Calculations on Ag₂CoPb (space group No. 225) with GGA-PBE (remark: not the ground state) yield a density ρ of 10.58 g/cc, an average distance from each atom to its closest neighbor of 2.907 angstrom, a unit-cell edge length a of 6.713 angstrom and an average Pb-site bond length (8 nearest neighbors) of 2.907 angstrom.

Calculations on 2H-WS2 (space group P63/mmc) with rVV10 yield a density ρ of 7.367 g/cc, an average distance from each atom to its closest neighbor of 2.443 angstrom, a unit-cell edge length a of 3.217 angstrom, a unit cell dimension c of 12.47 angstrom and an average S-site bond length (3 nearest neighbors) of 2.443 angstrom. Experimentally, it has a density of 7.5 g/cm³ (hexagonal, 298 K) and a = 3.164, c = 12.35 Å (hexagonal P63/mmc).

With LDA, we obtain for RuFeS4 (space group P2/m) a density ρ of 5.731 g/cc, an average distance from each atom to its closest neighbor of 2.219 angstrom, a unit-cell edge length a of 4.427 angstrom, a b of 3.430 angstrom, a unit cell dimension c of 5.441 angstrom and a lattice angle β of the conventional cell of 90.08 °.

Calculations on ScP₂S₄Br (space group No. 123) with r²SCAN yield a density ρ of 2.792 g/cc, an average distance from each atom to its closest neighbor of 2.391 angstrom, a unit-cell edge length a of 4.454 angstrom, a unit cell dimension c of 9.447 angstrom and an average Br-site bond length (2 nearest neighbors) of 2.496 angstrom.